Calculated properties

Task: estimate the PBE+D3(BJ) result for Al4TeSeS2 (space group P3m1) (P3m1 order with 12% unlike pairs).
Answer: formation energy from the elements -0.6 eV per atom